Calculated properties

Calculations on VCr3Se5S (P1) with r²SCAN yield a volume per atom of 19.9 Å^3/atom. Calculations on Pt2Cs4S2TeSe (Cm) (P = 4 GPa) with r²SCAN yield a longest Se–X distance (X = first-shell neighbor) of 2.478 Å and a volumetric strain of -10.27 %. With r²SCAN, we obtain for Al2CoLaAg (P4/mmm) a density ρ of 5.906 g cm⁻³, an average nearest-neighbour interatomic distance of 2.484 Å, a unit-cell edge length a of 4.491 Å, a lattice parameter c of 5.014 Å and a mean bond length between the Ag site and its 2 nearest neighbours of 2.507 Å. With HSE06, we obtain for Pd2SrSiSb (I4mm) a single-crystal elastic constant C33 of 133.8 GPa, a single-crystal elastic constant C44 of 38.07 GPa, a Poisson's ratio (Hill) of 0.321, a longitudinal acoustic velocity (polycrystalline average) of 4.326 km/s, an aggregate shear-wave velocity VS of 2.223 km/s and a Debye temperature ΘD from the average sound velocity of 269.3 K. Calculations on ZrTiMn4 (F-43m) with PBEsol yield a volume per atom of 13.1 Å^3/atom. Calculations on MgCa2SbAs (Cmc21) with PBEsol (remark: doubtful) yield a static relative permittivity of 20.1. With PBEsol, we obtain for InGa5AlP7 (R3m) (remark: doubtful) an effective mass of electrons of 0.18 m₀. With r²SCAN, we obtain for Zn2Pb2BeTe5 (R3m) a formation energy of -0.38 eV per atom. Calculations on In2NiRh (Fm-3m) with r²SCAN yield a density ρ of 10.21 g cm⁻³, an average nearest-neighbour interatomic distance of 2.744 Å, a unit-cell edge length a of 6.337 Å and a mean bond length between the In site and its 8 nearest neighbours of 2.744 Å. Calculations on SrGeSO6 (P312) with SevenNet-l3i5 (machine-learned potential) yield a single-crystal elastic constant C44 of 43.40 GPa, a Poisson's ratio (Hill) of 0.295, a longitudinal acoustic velocity (polycrystalline average) of 6.547 km/s, an aggregate shear-wave velocity VS of 3.529 km/s and a Debye temperature ΘD from the average sound velocity of 509.9 K. With PET-OMat-S (machine-learned potential), we obtain for Zn3HgS2Te2 (R3m) a lowest zone-centre optic mode frequency (negative when imaginary) of 20.85 cm⁻¹. With PET-OMat-S (machine-learned potential), we obtain for NbHfN2 (Pmma) a lowest zone-centre optic mode frequency (negative when imaginary) of 128.6 cm⁻¹. With PBEsol, we obtain for Cu2BaSiTe3Se (Cm) (remark: without LO-TO splitting) a top zone-centre optical mode of 379 cm⁻¹. Calculations on AlP (P42/mnm) ((100) biaxial strain, ε = -1.5%) with r2SCAN+D3(BJ)-ATM yield an E(ε) − E(0) of 3.209 meV/atom and a half-trace of the in-plane stress tensor (compression negative) of -1.563 GPa. Calculations on CdMgSSe (Pmc21) with LDA yield a theoretical minimum vertical band gap of 1.596 eV. With HSE06, we obtain for Sc3GaO (Pmmm) a density of states within about 0.2 eV of the Fermi energy of 0.392 states/eV per atom. Calculations on Mo2W (P-1) ((010) biaxial strain, ε = +3%) with PBEsol yield a volume per atom of 16.0 Å^3/atom. Calculations on 2H-AlCuO2 (P63/mmc) (under uniaxial strain of -4.5% in the [1-100] direction, other dimensions fixed) with HSE06 yield a theoretical bandgap energy of 3.58 eV. With r²SCAN, we obtain for ZrTiO4 (C2) (-3% biaxial strain in the (001) plane) an E(ε) − E(0) of 15.57 meV/atom and a half-trace of the in-plane stress tensor (compression negative) of -6.521 GPa. With PBEsol, we obtain for CuPd2Nb (P4/mmm) a volume per atom of 14.5 Å^3/atom. Calculations on IrAuTe2 (R-3m) with TPSSh yield a theoretical bandgap energy of 0.67 eV. With HSE06, we obtain for KBr3 (R-3m) a formation energy of -1.01 eV per atom. Calculations on AuPt2Hf (I4/mmm) ((001) biaxial strain, ε = +1%) with HISS+SOC yield a volume per atom of 16.6 Å^3/atom. With LDA, we obtain for PbSi2 (P2/m) (at the lattice parameters of SnSi2) a density of states within about 0.4 eV of the Fermi energy of 0.183 states/eV per atom.